DFT results

formula  space group  method  net spin moment [μB/atom]
KH  Fm-3m  r2SCAN+rVV10  0.00
YTl6H  P4/nmm  r2SCAN+rVV10  0.00